Computed values

crystal  symmetry  functional  result
Rb2NdYS4  P2/m  r2SCAN+rVV10 shifted to the HSE06 gap  refractive index at 589 nm normal to the ab plane 2.17; refractive index at 589 nm for light polarized along b 2.29; na(589 nm) 2.29
ZnSe3O9  Cc  r2SCAN shifted to the HSE06 gap  index of refraction at 589 nm approximately perpendicular to the bc-plane 1.76; refractive index at 589 nm for light polarized along b 1.87; refractive index (589 nm, 6° from c) 1.88
Nd3NiGaSe7  P6_3  r2SCAN shifted to the HSE06 gap  index of refraction at 589 nm for light polarized perpendicular to the c-axis 2.94; n (E ∥ c, λ = 589 nm) 3.03
Rb2Tl3NpS6  C2/m  r2SCAN shifted to the HSE06 gap + spin-orbit coupling  index of refraction at 589 nm along a principal axis tilted 5° from a 2.83; refractive index at 589 nm for light polarized along b 2.84; refractive index at 589 nm approximately along c* 3.23
MnGa2S4  I-42m  r2SCAN shifted to the HSE06 gap  index of refraction at 589 nm for light polarized perpendicular to the c-axis 2.39; n (E ∥ c, λ = 589 nm) 2.45
Ba2SmInSe5  Cmc21  r2SCAN+rVV10 shifted to the HSE06 gap  na(589 nm) 2.81; refractive index at 589 nm for light polarized along b 2.67; n (E ∥ c, λ = 589 nm) 2.78
LiSr2C3H  P4/mbm  r2SCAN shifted to the HSE06 gap  index of refraction at 589 nm for light polarized perpendicular to the c-axis 2.93; n (E ∥ c, λ = 589 nm) 2.51
RbKTl2O2  Cm  r2SCAN shifted to the HSE06 gap  refractive index (589 nm, 10° from c) 2.31; index of refraction at 589 nm along a principal axis tilted 27° from a 2.35; refractive index at 589 nm for light polarized along b 2.37